Computed values

When V_{O} in double perovskite strontium magnesium molybdate [#87] (site 4e at 0 0 0.26) is calculated with r²SCAN with HSE06 band edges (remark: further charges may be stable), the trap level Et − Ev (2+/1+) is 2.61 eV and the trap depth Ec − Et (2+/1+) is 0.93 eV.

When GdRbTe4(1 0 0) [#125] (terminated by 2 Te over RbGd, from the bulk band edges) is calculated with r²SCAN+rVV10, the electron affinity is 3.74 eV.